- AlN(10-10) with one OH adsorbed at each top-layer Al site and one H at each top-layer N site, Cl atom (bonded to Mo; one of 2 alike) of intact adsorbed MoO2Cl2, adsorbate coverage of 1.08 per nm²: HSE06 ΔSCF on r²SCAN+rVV10 geometries (remark: not checked against measurements; the surface is metastable, as it has a lower form) Cl 2p3/2 core-electron binding energy shift (ΔCEBE) relative to Cl bound to Mo in an isolated MoO<sub>2</sub>Cl<sub>2</sub> molecule -3.11 eV
- InAs(110) (clean surface), Cl atom (bonded to In of the surface) of the adsorbed product of the step TiCl4 → TiCl3* + Cl*, adsorbate coverage of 0.64 per nm²: PBEsol ΔSCF on r²SCAN+rVV10 geometries (remark: not checked against measurements; the product may have lower forms) Cl 2p3/2 core-electron binding energy shift (ΔCEBE) relative to Cl bound to Ti in an isolated TiCl<sub>4</sub> molecule -3.63 eV
- clean (0001) face of Al<sub>2</sub>O<sub>3</sub> in the alpha phase, Cl atom (bonded to Al of the surface) of intact adsorbed SnCl4, adsorbate coverage of 0.73 per nm²: HSE06 ΔSCF on r²SCAN+rVV10 geometries (remark: not checked against measurements; partly dissociated, with a bond stretched by over 18%; at best metastable, as a reacted form is lower) Cl 2p3/2 core-electron binding energy shift (ΔCEBE) relative to Cl bound to Sn in an isolated SnCl<sub>4</sub> molecule -2.48 eV
- (0001) surface of β-Si<sub>3</sub>N<sub>4</sub> with 6.0 F/nm² and 6.0 NH/nm², Cl atom (bonded to Hf; one of 4 alike) of intact adsorbed HfCl4, adsorbate coverage of 0.67 per nm²: r²SCAN ΔSCF on r²SCAN+rVV10 geometries (remark: not checked against measurements) Cl 2p3/2 core-electron binding energy shift (ΔCEBE) relative to Cl bound to Hf in an isolated HfCl<sub>4</sub> molecule -1.42 eV, initial-state contribution to the Cl 2p3/2 core-level shift relative to Cl bonded to Hf in gas-phase HfCl<sub>4</sub> -0.54 eV, Cl 2p3/2 BE shift due to final-state effects, referenced to Cl bound to Hf in HfCl<sub>4</sub> vapor -0.88 eV
- pristine NiSi(010) in the Pnma setting with b as the smallest lattice parameter, Cl atom (bonded to Si, and to Ni of the surface) of intact adsorbed SiCl2, adsorbate coverage of 0.89 per nm²: r²SCAN ΔSCF on r²SCAN+rVV10 geometries (remark: not checked against measurements; the thin slab distorts; the surface is metastable, as it has a lower form; at best metastable, as a reacted form is lower) BE(Cl 2p3/2) + Φ(adsorbate-free surface) − BE(Cl 2p3/2, Cl bonded to Si in SiCl<sub>2</sub> gas) -2.18 eV, Cl 2p3/2 BE shift, initial-state part (adsorbate-free surface WF added, reference: Cl bonded to Si in gas-phase SiCl<sub>2</sub>) 0.37 eV, Cl 2p3/2 BE shift due to final-state effects, referenced to Cl bound to Si in SiCl<sub>2</sub> vapor (WF of the adsorbate-free surface added to the BE) -2.55 eV
- hydroxylated monoclinic HfO2(001), with 7.6 bridging OH per nm², Cl atom (bonded to Hf, and to Hf of the surface) of intact adsorbed HfCl4, coverage 0.95 per nm²: PBEsol ΔSCF on r²SCAN+rVV10 geometries (remark: not checked against measurements; partly dissociated, with a bond stretched by over 18%) Cl 2p3/2 core-electron binding energy shift (ΔCEBE) relative to Cl bound to Hf in an isolated HfCl<sub>4</sub> molecule -2.78 eV
- bare CoSi2(111), ending in a Si-Co-Si trilayer, Cl atom (bonded to W) of intact adsorbed WOCl4, coverage 0.91 per nm²: RPBE ΔSCF on r²SCAN+rVV10 geometries (remark: not checked against measurements; partly dissociated, with a bond stretched by over 18%; at best metastable, as a reacted form is lower; a charge-transfer final state, so the main line may lie higher) BE(Cl 2p3/2) + Φ(adsorbate-free surface) − BE(Cl 2p3/2, Cl bonded to W in WOCl<sub>4</sub> gas) -2.72 eV
- pristine Ag(111), Cl atom (bonded to 3 Ag of the surface) of the adsorbed product of the step TiCl4 → TiCl3* + Cl*, adsorbate coverage of 0.87 per nm²: RPBE ΔSCF on r²SCAN+rVV10 geometries (remark: not checked against measurements; the product may have lower forms) BE(Cl 2p3/2) + Φ(adsorbate-free surface) − BE(Cl 2p3/2, Cl bonded to Ti in TiCl<sub>4</sub> gas) -3.98 eV